First-principles data

Formula & Symmetry & Case & Theory & Largest N–ligand distance in the first coordination shell [Å] & Mean transverse normal strain [%] \\
\hline
Ti$_{2}$CN & #59 & uniaxial [010] strain of +1.6% & r2SCAN & 2.173 & -0.285 \\